Relaxed structures from a DFT study of the reaction O-H* + ZnEt2 → O-ZnEt* + C2H6 (first ligand exchange) on Ge(100)-(2×1), with one OH and one H on each dimer, and every OH on the same side of the row

They can include metastable forms and reference structures, such as a clean host or a free molecule. Learned potentials proposed many of the starting structures, and made any amorphous part.

A slab (C4Ge56H34O4Zn), relaxed in r2SCAN+rVV10 with the first 32 atoms held:
99
Lattice="11.3135 0 0 0 11.3135 0 0 0 27.5" pbc="T T F"
H 3.679 0.85 6.012
H 9.329 0.845 6
H 4.81 1.982 6.005
H 10.466 1.981 6.005
H 0.845 3.673 6
H 6.507 3.678 6.011
H 1.98 4.81 6.005
H 7.639 4.811 6.005
H 3.673 6.502 6
H 9.335 6.507 6.012
H 4.809 7.637 6.005
H 10.467 7.639 6.005
H 0.85 9.335 6.012
H 6.502 9.33 6
H 1.982 10.467 6.005
H 7.637 10.466 6.005
Ge 2.828 0 6.94
Ge 8.485 0 6.94
Ge 0 2.828 6.94
Ge 5.657 2.828 6.94
Ge 2.828 5.657 6.94
Ge 8.485 5.657 6.94
Ge 0 8.485 6.94
Ge 5.657 8.485 6.94
Ge 1.414 1.414 8.354
Ge 7.071 1.414 8.354
Ge 4.243 4.243 8.354
Ge 9.899 4.243 8.354
Ge 1.414 7.071 8.354
Ge 7.071 7.071 8.354
Ge 4.243 9.899 8.354
Ge 9.899 9.899 8.354
Ge 11.293 0.024 9.76
Ge 2.808 2.846 9.764
Ge 8.513 2.816 9.759
Ge 0.016 5.624 9.757
Ge 5.638 5.679 9.761
Ge 2.858 8.474 9.758
Ge 8.46 8.507 9.76
Ge 5.662 11.29 9.763
Ge 4.227 1.405 11.109
Ge 7.085 4.254 11.093
Ge 9.887 7.055 11.079
Ge 1.435 9.922 11.088
Ge 4.249 7.08 11.248
Ge 7.054 9.894 11.249
Ge 9.904 1.422 11.25
Ge 1.408 4.231 11.253
Ge 5.701 2.794 12.431
Ge 0.046 8.444 12.392
Ge 2.797 0.026 12.523
Ge 8.469 5.68 12.493
Ge 8.473 0.005 12.678
Ge 11.31 2.826 12.735
Ge 2.834 5.654 12.679
Ge 5.645 8.493 12.734
Ge 4.338 4.151 13.912
Ge 9.993 9.799 13.86
Ge 7.013 1.473 14.034
Ge 9.817 4.32 14.013
Ge 1.359 7.136 13.995
Ge 4.156 9.986 14.039
Ge 1.453 1.366 14.133
Ge 7.117 7.013 14.084
Ge 9.092 7.98 15.198
Ge 0.467 10.705 15.244
Ge 5.145 0.519 15.3
Ge 3.42 2.347 15.267
Ge 7.971 3.35 15.28
Ge 6.149 5.086 15.261
Ge 10.819 6.166 15.254
Ge 2.304 8.987 15.288
H 5.504 0.15 16.743
H 0.31 2.963 16.698
H 8.389 2.989 16.718
H 11.185 5.846 16.71
H 2.642 8.607 16.737
O 8.965 8.782 16.822
O 3.282 3.097 16.896
O 5.607 5.493 16.919
O 11.025 10.931 16.892
H 10.361 10.225 17.014
H 4.908 4.881 17.19
H 7.922 0.075 17.278
H 2.416 2.931 17.3
H 8.529 8.253 17.497
C 0.208 2.598 17.732
Zn 9.97 1.414 17.83
H 1.049 1.912 17.916
C 8.293 0.504 18.218
H 6.875 2.17 18.276
H 1.108 4.41 18.626
H 10.663 4.406 18.594
C 0.226 3.765 18.722
H 8.542 10.948 18.842
C 7.192 1.325 18.894
H 6.294 0.731 19.098
H 7.525 1.742 19.847
H 0.204 3.406 19.753

A slab (C4Ge56H34O4Zn), relaxed in r2SCAN+rVV10 with the first 32 atoms held:
99
Lattice="11.3135 0 0 0 11.3135 0 0 0 27.5" pbc="T T F"
H 3.679 0.85 6.012
H 9.329 0.845 6
H 4.81 1.982 6.005
H 10.466 1.981 6.005
H 0.845 3.673 6
H 6.507 3.678 6.011
H 1.98 4.81 6.005
H 7.639 4.811 6.005
H 3.673 6.502 6
H 9.335 6.507 6.012
H 4.809 7.637 6.005
H 10.467 7.639 6.005
H 0.85 9.335 6.012
H 6.502 9.33 6
H 1.982 10.467 6.005
H 7.637 10.466 6.005
Ge 2.828 0 6.94
Ge 8.485 0 6.94
Ge 0 2.828 6.94
Ge 5.657 2.828 6.94
Ge 2.828 5.657 6.94
Ge 8.485 5.657 6.94
Ge 0 8.485 6.94
Ge 5.657 8.485 6.94
Ge 1.414 1.414 8.354
Ge 7.071 1.414 8.354
Ge 4.243 4.243 8.354
Ge 9.899 4.243 8.354
Ge 1.414 7.071 8.354
Ge 7.071 7.071 8.354
Ge 4.243 9.899 8.354
Ge 9.899 9.899 8.354
Ge 11.294 0.024 9.761
Ge 2.807 2.845 9.761
Ge 8.51 2.815 9.761
Ge 0.017 5.627 9.757
Ge 5.638 5.681 9.762
Ge 2.855 8.471 9.759
Ge 8.46 8.505 9.76
Ge 5.668 11.291 9.761
Ge 4.234 1.409 11.101
Ge 7.082 4.256 11.094
Ge 9.89 7.057 11.081
Ge 1.43 9.915 11.089
Ge 1.408 4.231 11.249
Ge 7.058 9.894 11.249
Ge 9.903 1.421 11.251
Ge 4.249 7.08 11.251
Ge 5.682 2.813 12.437
Ge 0.028 8.457 12.406
Ge 2.819 0.012 12.501
Ge 8.482 5.669 12.491
Ge 8.473 0.005 12.682
Ge -0.001 2.825 12.729
Ge 2.829 5.654 12.68
Ge 5.651 8.492 12.733
Ge 4.327 4.166 13.946
Ge 9.981 9.807 13.901
Ge 7.004 1.484 14.012
Ge 9.822 4.313 14.028
Ge 1.35 7.137 13.984
Ge 4.16 9.979 14.045
Ge 1.47 1.348 14.082
Ge 7.135 7.011 14.065
Ge 9.08 7.979 15.228
Ge 0.497 10.718 15.225
Ge 5.162 0.517 15.3
Ge 3.417 2.312 15.253
Ge 7.971 3.331 15.287
Ge 6.18 5.096 15.254
Ge 10.819 6.169 15.262
Ge 2.304 8.971 15.284
H 5.55 0.177 16.743
H 8.328 2.96 16.733
H 11.201 5.842 16.713
H 2.64 8.558 16.721
O 5.711 5.589 16.916
O 8.885 8.732 16.862
O 11.186 11.145 16.868
O 3.175 2.897 16.952
H 0.022 3.089 17.013
H 2.382 3.446 17.019
H 10.522 10.501 17.159
H 5.139 4.923 17.317
H 3.063 10.973 17.434
H 8.446 8.151 17.493
C 0.108 2.79 18.072
Zn 1.337 1.278 18.188
H 10.426 2.407 18.323
C 2.709 11.242 18.442
H 1.396 4.462 18.698
H 2.263 10.322 18.836
H 4.36 1.274 18.912
C 0.428 4.009 18.943
H 10.993 4.804 18.854
C 3.904 0.358 19.296
H 4.688 10.908 19.338
H 0.481 3.739 20
H 3.603 0.563 20.326

A slab (C4Ge56H34O4Zn), relaxed in r2SCAN+rVV10 with the first 32 atoms held:
99
Lattice="11.3135 0 0 0 11.3135 0 0 0 27.5" pbc="T T F"
H 3.679 0.85 6.012
H 9.329 0.845 6
H 4.81 1.982 6.005
H 10.466 1.981 6.005
H 0.845 3.673 6
H 6.507 3.678 6.011
H 1.98 4.81 6.005
H 7.639 4.811 6.005
H 3.673 6.502 6
H 9.335 6.507 6.012
H 4.809 7.637 6.005
H 10.467 7.639 6.005
H 0.85 9.335 6.012
H 6.502 9.33 6
H 1.982 10.467 6.005
H 7.637 10.466 6.005
Ge 2.828 0 6.94
Ge 8.485 0 6.94
Ge 0 2.828 6.94
Ge 5.657 2.828 6.94
Ge 2.828 5.657 6.94
Ge 8.485 5.657 6.94
Ge 0 8.485 6.94
Ge 5.657 8.485 6.94
Ge 1.414 1.414 8.354
Ge 7.071 1.414 8.354
Ge 4.243 4.243 8.354
Ge 9.899 4.243 8.354
Ge 1.414 7.071 8.354
Ge 7.071 7.071 8.354
Ge 4.243 9.899 8.354
Ge 9.899 9.899 8.354
Ge 11.288 0.019 9.761
Ge 8.498 2.799 9.759
Ge 2.81 2.852 9.761
Ge 0.027 5.645 9.761
Ge 5.633 5.676 9.76
Ge 2.837 8.46 9.761
Ge 8.468 8.508 9.761
Ge 5.685 11.302 9.761
Ge 4.258 1.432 11.093
Ge 7.058 4.227 11.088
Ge 9.917 7.09 11.096
Ge 1.397 9.889 11.096
Ge 4.23 7.063 11.246
Ge 7.083 9.909 11.25
Ge 9.885 1.401 11.252
Ge 1.419 4.249 11.25
Ge 8.521 5.62 12.409
Ge 2.856 11.29 12.414
Ge 5.646 2.847 12.506
Ge 11.294 8.51 12.517
Ge 11.306 2.825 12.676
Ge 2.824 5.659 12.73
Ge 5.65 8.491 12.669
Ge 8.483 11.311 12.746
Ge 1.502 1.332 13.91
Ge 7.154 6.977 13.887
Ge 6.985 1.487 14.039
Ge 9.833 4.3 14.001
Ge 1.334 7.147 14.033
Ge 4.18 9.967 13.991
Ge 4.294 4.188 14.09
Ge 9.957 9.848 14.125
Ge 6.255 5.161 15.231
Ge 8.979 7.874 15.227
Ge 5.118 0.507 15.274
Ge 3.319 2.257 15.251
Ge 7.986 3.338 15.284
Ge 10.799 6.143 15.281
Ge 2.346 8.992 15.275
Ge 0.625 10.819 15.256
H 5.434 0.121 16.721
H 8.361 3.003 16.736
H 11.142 5.756 16.725
H 2.743 8.653 16.719
O 6.084 5.971 16.847
O 0.491 0.274 16.885
O 2.765 2.651 16.91
O 8.332 8.207 16.895
H 7.574 7.631 17.086
H 7.755 0.136 17.22
H 2.066 2.03 17.164
H 0.077 8.421 17.292
H 5.706 5.397 17.522
H 0.317 10.923 17.568
Zn 9.431 9.833 18.123
C 8.005 11.14 18.244
C 11.063 8.758 18.287
H 6.349 9.726 18.444
H 8.368 0.729 18.745
H 0.607 9.303 18.703
H 9.959 6.937 18.772
H 5.947 0.034 18.994
C 6.754 10.607 18.95
H 0.344 6.866 19.236
C 10.789 7.529 19.166
H 6.967 10.312 19.981
H 10.522 7.818 20.185

A slab (C4Ge56H34O4Zn), relaxed in r2SCAN+rVV10 with the first 32 atoms held:
99
Lattice="11.3135 0 0 0 11.3135 0 0 0 27.5" pbc="T T F"
H 3.678 0.85 6.012
H 9.329 0.845 6
H 4.81 1.982 6.005
H 10.466 1.981 6.005
H 0.845 3.673 6
H 6.507 3.678 6.011
H 1.98 4.81 6.005
H 7.639 4.81 6.005
H 3.673 6.502 6
H 9.335 6.507 6.012
H 4.809 7.638 6.005
H 10.467 7.639 6.005
H 0.85 9.335 6.012
H 6.502 9.33 6
H 1.982 10.467 6.005
H 7.637 10.466 6.005
Ge 2.828 0 6.94
Ge 8.485 0 6.94
Ge 0 2.828 6.94
Ge 5.657 2.828 6.94
Ge 2.828 5.657 6.94
Ge 8.485 5.657 6.94
Ge 0 8.485 6.94
Ge 5.657 8.485 6.94
Ge 1.414 1.414 8.354
Ge 7.071 1.414 8.354
Ge 4.243 4.243 8.354
Ge 9.899 4.243 8.354
Ge 1.414 7.071 8.354
Ge 7.071 7.071 8.354
Ge 4.243 9.899 8.354
Ge 9.899 9.899 8.354
Ge 11.292 0.024 9.759
Ge 2.808 2.846 9.763
Ge 8.513 2.816 9.759
Ge 0.016 5.624 9.757
Ge 5.638 5.679 9.761
Ge 2.858 8.474 9.758
Ge 8.459 8.508 9.76
Ge 5.663 11.29 9.763
Ge 4.227 1.404 11.107
Ge 7.085 4.254 11.091
Ge 9.888 7.055 11.079
Ge 1.435 9.922 11.086
Ge 9.904 1.421 11.25
Ge 4.25 7.08 11.248
Ge 7.055 9.894 11.249
Ge 1.408 4.231 11.252
Ge 5.702 2.793 12.427
Ge 0.047 8.445 12.39
Ge 2.797 0.026 12.521
Ge 8.468 5.68 12.491
Ge 8.473 0.005 12.677
Ge 11.31 2.825 12.733
Ge 2.834 5.654 12.676
Ge 5.646 8.493 12.734
Ge 4.34 4.151 13.905
Ge 9.993 9.799 13.859
Ge 7.012 1.474 14.031
Ge 9.817 4.32 14.01
Ge 1.36 7.135 13.99
Ge 4.156 9.987 14.036
Ge 1.454 1.365 14.13
Ge 7.119 7.013 14.083
Ge 10.822 6.164 15.249
Ge 9.095 7.978 15.196
Ge 0.47 10.704 15.241
Ge 5.144 0.521 15.297
Ge 3.421 2.35 15.259
Ge 7.972 3.349 15.277
Ge 6.15 5.085 15.258
Ge 2.305 8.984 15.284
H 5.501 0.154 16.742
H 0.344 2.927 16.729
H 8.39 2.985 16.714
H 11.19 5.841 16.703
H 2.647 8.599 16.73
O 8.968 8.777 16.821
O 3.275 3.113 16.881
O 5.6 5.492 16.912
O 11.031 10.934 16.89
H 10.366 10.23 17.013
H 4.897 4.881 17.179
H 7.929 0.128 17.252
H 2.424 2.911 17.303
H 8.548 8.237 17.499
C 0.233 2.585 17.77
Zn 9.991 1.406 17.86
H 1.074 1.903 17.975
C 8.302 0.506 18.214
H 6.924 2.203 18.349
H 1.126 4.419 18.62
H 10.681 4.41 18.59
C 0.246 3.775 18.733
H 8.53 10.918 18.797
C 7.213 1.316 18.921
H 6.299 0.735 19.084
H 0.225 3.441 19.773
H 7.545 1.669 19.9

A slab (C2Ge56H28O4Zn), relaxed in r2SCAN+rVV10 with the first 32 atoms held:
91
Lattice="11.3135 0 0 0 11.3135 0 0 0 27.5" pbc="T T F"
H 3.679 0.85 6.012
H 9.329 0.845 6
H 4.81 1.982 6.005
H 10.466 1.981 6.005
H 0.845 3.673 6
H 6.507 3.678 6.012
H 1.98 4.81 6.005
H 7.639 4.811 6.005
H 3.673 6.502 6
H 9.335 6.507 6.012
H 4.809 7.637 6.005
H 10.467 7.639 6.005
H 0.85 9.335 6.012
H 6.502 9.33 6
H 1.982 10.467 6.005
H 7.637 10.466 6.005
Ge 2.828 0 6.94
Ge 8.485 0 6.94
Ge 0 2.828 6.94
Ge 5.657 2.828 6.94
Ge 2.828 5.657 6.94
Ge 8.485 5.657 6.94
Ge 0 8.485 6.94
Ge 5.657 8.485 6.94
Ge 1.414 1.414 8.354
Ge 7.071 1.414 8.354
Ge 4.243 4.243 8.354
Ge 9.899 4.243 8.354
Ge 1.414 7.071 8.354
Ge 7.071 7.071 8.354
Ge 4.243 9.899 8.354
Ge 9.899 9.899 8.354
Ge 11.292 0.019 9.764
Ge 8.502 2.799 9.758
Ge 2.808 2.851 9.761
Ge 0.029 5.641 9.757
Ge 5.633 5.677 9.762
Ge 2.837 8.464 9.763
Ge 8.464 8.509 9.76
Ge 5.681 11.301 9.759
Ge 4.251 1.425 11.095
Ge 7.065 4.231 11.085
Ge 9.918 7.086 11.084
Ge 1.4 9.891 11.106
Ge 4.228 7.066 11.247
Ge 7.075 9.909 11.247
Ge 9.893 1.406 11.253
Ge 1.418 4.247 11.251
Ge 8.528 5.626 12.408
Ge 2.854 11.293 12.44
Ge 5.65 2.842 12.489
Ge 11.29 8.5 12.506
Ge -0.001 2.829 12.69
Ge 2.815 5.665 12.727
Ge 5.649 8.488 12.676
Ge 8.487 11.306 12.729
Ge 1.501 1.335 13.947
Ge 7.183 6.999 13.886
Ge 6.993 1.485 14.019
Ge 9.845 4.318 14.008
Ge 1.32 7.144 14.036
Ge 4.179 9.961 14.016
Ge 4.293 4.182 14.063
Ge 9.928 9.814 14.095
Ge 6.263 5.153 15.17
Ge 0.56 10.809 15.233
Ge 5.143 0.504 15.284
Ge 3.344 2.264 15.264
Ge 7.989 3.339 15.261
Ge 10.778 6.173 15.303
Ge 8.941 7.903 15.329
Ge 2.311 9.004 15.276
H 5.512 0.126 16.728
H 8.335 3.012 16.722
H 11.172 5.754 16.728
H 2.671 8.661 16.731
O 6.057 5.913 16.837
O 0.32 0.213 16.875
O 2.849 2.74 16.923
O 8.334 8.216 16.934
H 2.15 2.154 17.241
H 5.354 5.517 17.365
H 11.165 10.931 17.47
Zn 6.673 7.921 17.623
H 3.724 6.822 18.088
H 4.623 9.171 18.297
C 5.159 8.332 18.752
C 4.196 7.172 19.01
H 4.697 6.317 19.473
H 3.383 7.459 19.685
H 5.551 8.713 19.7

A slab (C2Ge56H28O4Zn), relaxed in r2SCAN+rVV10 with the first 32 atoms held:
91
Lattice="11.3135 0 0 0 11.3135 0 0 0 27.5" pbc="T T F"
H 3.679 0.85 6.012
H 9.329 0.845 6
H 4.81 1.982 6.005
H 10.466 1.981 6.005
H 0.845 3.673 6
H 6.507 3.678 6.011
H 1.98 4.81 6.005
H 7.639 4.811 6.005
H 3.673 6.502 6
H 9.335 6.507 6.012
H 4.809 7.637 6.005
H 10.467 7.639 6.005
H 0.85 9.335 6.012
H 6.502 9.33 6
H 1.982 10.467 6.005
H 7.637 10.466 6.005
Ge 2.828 0 6.94
Ge 8.485 0 6.94
Ge 0 2.828 6.94
Ge 5.657 2.828 6.94
Ge 2.828 5.657 6.94
Ge 8.485 5.657 6.94
Ge 0 8.485 6.94
Ge 5.657 8.485 6.94
Ge 1.414 1.414 8.354
Ge 7.071 1.414 8.354
Ge 4.243 4.243 8.354
Ge 9.899 4.243 8.354
Ge 1.414 7.071 8.354
Ge 7.071 7.071 8.354
Ge 4.243 9.899 8.354
Ge 9.899 9.899 8.354
Ge 11.294 0.018 9.764
Ge 8.504 2.799 9.758
Ge 2.808 2.85 9.761
Ge 0.028 5.64 9.758
Ge 5.632 5.679 9.76
Ge 2.836 8.466 9.763
Ge 8.465 8.508 9.76
Ge 5.68 11.3 9.76
Ge 4.248 1.423 11.096
Ge 7.067 4.235 11.081
Ge 9.918 7.086 11.084
Ge 1.4 9.892 11.109
Ge 4.228 7.067 11.247
Ge 7.075 9.907 11.248
Ge 9.896 1.406 11.253
Ge 1.418 4.245 11.251
Ge 8.527 5.627 12.409
Ge 2.852 11.294 12.448
Ge 5.652 2.844 12.479
Ge 11.29 8.498 12.506
Ge 0 2.827 12.695
Ge 2.815 5.664 12.725
Ge 5.649 8.486 12.678
Ge 8.492 11.305 12.725
Ge 7.181 6.997 13.892
Ge 1.498 1.333 13.964
Ge 6.997 1.487 14.004
Ge 9.845 4.319 14.008
Ge 1.319 7.141 14.037
Ge 4.181 9.96 14.019
Ge 4.296 4.18 14.053
Ge 9.931 9.813 14.096
Ge 6.261 5.146 15.171
Ge 0.562 10.798 15.248
Ge 5.154 0.509 15.273
Ge 3.353 2.266 15.261
Ge 7.991 3.333 15.258
Ge 10.774 6.175 15.305
Ge 8.936 7.908 15.333
Ge 2.317 8.994 15.279
H 5.545 0.15 16.715
H 8.335 2.996 16.717
H 11.164 5.758 16.732
H 2.684 8.639 16.73
O 6.045 5.904 16.839
O 0.312 0.174 16.899
O 2.888 2.763 16.923
O 8.327 8.232 16.937
H 2.216 2.164 17.274
H 5.368 5.477 17.376
H 11.169 10.873 17.484
Zn 6.71 7.876 17.694
H 4.388 10.014 18.204
H 4.409 7.522 18.58
C 5.244 8.141 18.927
C 4.772 9.582 19.13
H 5.579 10.234 19.474
H 5.556 7.712 19.886
H 3.967 9.643 19.87

A slab (C2Ge56H28O4Zn), relaxed in r2SCAN+rVV10 with the first 32 atoms held:
91
Lattice="11.3135 0 0 0 11.3135 0 0 0 27.5" pbc="T T F"
H 3.679 0.85 6.012
H 9.329 0.845 6
H 4.81 1.982 6.005
H 10.466 1.981 6.005
H 0.845 3.673 6
H 6.507 3.678 6.011
H 1.98 4.81 6.005
H 7.639 4.811 6.005
H 3.673 6.502 6
H 9.335 6.507 6.012
H 4.809 7.637 6.005
H 10.467 7.639 6.005
H 0.85 9.335 6.012
H 6.502 9.33 6
H 1.982 10.467 6.005
H 7.637 10.466 6.005
Ge 2.828 0 6.94
Ge 8.485 0 6.94
Ge 0 2.828 6.94
Ge 5.657 2.828 6.94
Ge 2.828 5.657 6.94
Ge 8.485 5.657 6.94
Ge 0 8.485 6.94
Ge 5.657 8.485 6.94
Ge 1.414 1.414 8.354
Ge 7.071 1.414 8.354
Ge 4.243 4.243 8.354
Ge 9.899 4.243 8.354
Ge 1.414 7.071 8.354
Ge 7.071 7.071 8.354
Ge 4.243 9.899 8.354
Ge 9.899 9.899 8.354
Ge 11.293 0.023 9.759
Ge 2.807 2.847 9.763
Ge 8.508 2.816 9.76
Ge 0.017 5.628 9.759
Ge 5.637 5.679 9.76
Ge 2.856 8.469 9.757
Ge 8.463 8.505 9.761
Ge 5.667 11.293 9.763
Ge 4.23 1.408 11.104
Ge 7.078 4.254 11.096
Ge 9.895 7.063 11.087
Ge 1.431 9.913 11.083
Ge 9.903 1.422 11.248
Ge 4.247 7.073 11.25
Ge 7.06 9.894 11.246
Ge 1.408 4.233 11.252
Ge 5.679 2.811 12.443
Ge 0.038 8.461 12.415
Ge 2.808 0.012 12.498
Ge 8.481 5.67 12.487
Ge 8.48 0.001 12.679
Ge 0.004 2.819 12.727
Ge 2.828 5.654 12.689
Ge 5.649 8.49 12.721
Ge 10.011 9.833 13.906
Ge 7.006 1.476 14.011
Ge 4.325 4.164 13.958
Ge 9.823 4.311 14.017
Ge 1.361 7.144 14.003
Ge 4.154 9.969 14.025
Ge 1.449 1.327 14.087
Ge 7.126 7.01 14.06
Ge 3.389 2.314 15.238
Ge 9.092 7.981 15.177
Ge 5.141 0.512 15.268
Ge 7.971 3.331 15.28
Ge 6.176 5.096 15.262
Ge 10.819 6.165 15.259
Ge 2.304 8.994 15.292
Ge 0.478 10.731 15.328
H 5.5 0.163 16.72
H 8.339 2.954 16.725
H 11.165 5.839 16.722
H 2.691 8.585 16.722
O 8.894 8.742 16.846
O 3.136 2.999 16.89
O 5.702 5.585 16.924
O 11.247 11.067 16.952
H 5.022 4.99 17.264
H 8.34 8.229 17.446
H 2.678 2.382 17.471
Zn 9.857 10.471 17.953
H 6.818 10.002 18.415
H 7.078 0.395 18.713
C 7.213 10.714 19.144
C 8.681 10.439 19.483
H 8.781 9.457 19.958
H 6.572 10.655 20.029
H 9.037 11.164 20.219

A slab (C2Ge56H28O4Zn), relaxed in r2SCAN+rVV10 with the first 32 atoms held:
91
Lattice="11.3135 0 0 0 11.3135 0 0 0 27.5" pbc="T T F"
H 3.678 0.85 6.012
H 9.329 0.845 6
H 4.81 1.982 6.005
H 10.466 1.981 6.005
H 0.845 3.673 6
H 6.507 3.678 6.011
H 1.98 4.81 6.005
H 7.639 4.81 6.005
H 3.673 6.502 6
H 9.335 6.507 6.012
H 4.809 7.638 6.005
H 10.467 7.639 6.005
H 0.85 9.335 6.012
H 6.502 9.33 6
H 1.982 10.467 6.005
H 7.637 10.466 6.005
Ge 2.828 0 6.94
Ge 8.485 0 6.94
Ge 0 2.828 6.94
Ge 5.657 2.828 6.94
Ge 2.828 5.657 6.94
Ge 8.485 5.657 6.94
Ge 0 8.485 6.94
Ge 5.657 8.485 6.94
Ge 1.414 1.414 8.354
Ge 7.071 1.414 8.354
Ge 4.243 4.243 8.354
Ge 9.899 4.243 8.354
Ge 1.414 7.071 8.354
Ge 7.071 7.071 8.354
Ge 4.243 9.899 8.354
Ge 9.899 9.899 8.354
Ge 11.293 0.018 9.765
Ge 8.504 2.798 9.757
Ge 2.809 2.851 9.762
Ge 0.028 5.64 9.756
Ge 5.633 5.678 9.761
Ge 2.836 8.465 9.763
Ge 8.465 8.509 9.76
Ge 5.679 11.302 9.76
Ge 4.249 1.425 11.099
Ge 7.068 4.231 11.084
Ge 9.918 7.085 11.082
Ge 1.4 9.892 11.111
Ge 4.229 7.068 11.246
Ge 7.074 9.909 11.247
Ge 9.894 1.406 11.254
Ge 1.417 4.245 11.252
Ge 8.529 5.625 12.409
Ge 5.656 2.841 12.487
Ge 11.291 8.494 12.505
Ge 2.85 11.297 12.452
Ge 0 2.827 12.697
Ge 2.817 5.664 12.723
Ge 5.648 8.488 12.678
Ge 8.488 11.305 12.729
Ge 7.182 6.999 13.888
Ge 1.497 1.337 13.971
Ge 6.997 1.485 14.023
Ge 9.843 4.316 14.011
Ge 1.322 7.141 14.037
Ge 4.18 9.962 14.022
Ge 4.297 4.182 14.054
Ge 9.929 9.809 14.09
Ge 6.259 5.154 15.171
Ge 0.553 10.798 15.244
Ge 5.145 0.508 15.289
Ge 3.353 2.277 15.267
Ge 7.987 3.341 15.27
Ge 10.779 6.17 15.304
Ge 8.943 7.901 15.33
Ge 2.311 9 15.278
H 5.51 0.14 16.737
H 8.319 3.031 16.738
H 11.162 5.757 16.734
H 2.665 8.663 16.734
O 6.049 5.911 16.84
O 0.285 0.152 16.902
O 2.899 2.787 16.929
O 8.343 8.201 16.942
H 2.228 2.196 17.293
H 5.347 5.51 17.366
H 11.096 10.859 17.457
Zn 6.676 7.918 17.621
H 3.703 6.885 18.046
H 4.654 9.223 18.268
C 5.158 8.368 18.731
C 4.155 7.24 18.976
H 4.618 6.381 19.469
H 3.33 7.563 19.619
H 5.548 8.739 19.684

A slab (C2Ge56H28O4Zn), relaxed in r2SCAN+rVV10 with the first 32 atoms held:
91
Lattice="11.3135 0 0 0 11.3135 0 0 0 27.5" pbc="T T F"
H 3.678 0.85 6.012
H 9.329 0.845 6
H 4.81 1.982 6.005
H 10.466 1.981 6.005
H 0.845 3.673 6
H 6.507 3.678 6.011
H 1.98 4.81 6.005
H 7.639 4.81 6.005
H 3.673 6.502 6
H 9.335 6.507 6.012
H 4.809 7.638 6.005
H 10.467 7.639 6.005
H 0.85 9.335 6.012
H 6.502 9.33 6
H 1.982 10.467 6.005
H 7.637 10.466 6.005
Ge 2.828 0 6.94
Ge 8.485 0 6.94
Ge 0 2.828 6.94
Ge 5.657 2.828 6.94
Ge 2.828 5.657 6.94
Ge 8.485 5.657 6.94
Ge 0 8.485 6.94
Ge 5.657 8.485 6.94
Ge 1.414 1.414 8.354
Ge 7.071 1.414 8.354
Ge 4.243 4.243 8.354
Ge 9.899 4.243 8.354
Ge 1.414 7.071 8.354
Ge 7.071 7.071 8.354
Ge 4.243 9.899 8.354
Ge 9.899 9.899 8.354
Ge 11.293 0.018 9.764
Ge 8.503 2.798 9.757
Ge 2.809 2.851 9.76
Ge 0.029 5.64 9.756
Ge 5.633 5.678 9.761
Ge 2.837 8.466 9.763
Ge 8.464 8.509 9.76
Ge 5.68 11.301 9.761
Ge 4.249 1.425 11.096
Ge 7.066 4.232 11.083
Ge 9.919 7.085 11.082
Ge 1.4 9.892 11.108
Ge 4.229 7.068 11.247
Ge 7.074 9.908 11.248
Ge 9.893 1.404 11.253
Ge 1.419 4.246 11.25
Ge 8.528 5.626 12.406
Ge 2.852 11.296 12.446
Ge 5.653 2.841 12.486
Ge 11.291 8.496 12.504
Ge 0 2.826 12.689
Ge 2.818 5.664 12.724
Ge 5.65 8.487 12.678
Ge 8.488 11.304 12.728
Ge 7.185 6.998 13.888
Ge 1.498 1.337 13.959
Ge 6.995 1.484 14.018
Ge 9.847 4.316 14.004
Ge 1.323 7.14 14.033
Ge 4.18 9.962 14.017
Ge 4.297 4.183 14.057
Ge 9.93 9.81 14.092
Ge 6.268 5.148 15.168
Ge 0.559 10.801 15.238
Ge 5.142 0.51 15.282
Ge 3.348 2.273 15.261
Ge 7.994 3.336 15.26
Ge 10.782 6.168 15.299
Ge 8.947 7.897 15.33
Ge 2.313 8.999 15.273
H 5.5 0.146 16.732
H 8.332 3.02 16.725
H 11.166 5.754 16.729
H 2.675 8.657 16.728
O 6.074 5.895 16.842
O 0.305 0.173 16.89
O 2.883 2.77 16.924
O 8.35 8.192 16.943
H 2.203 2.178 17.272
H 5.364 5.504 17.366
H 11.142 10.878 17.465
Zn 6.689 7.897 17.631
H 3.735 6.823 18.034
H 4.648 9.168 18.29
C 5.165 8.316 18.745
C 4.181 7.169 18.971
H 4.658 6.308 19.448
H 3.35 7.464 19.619
H 5.546 8.683 19.703
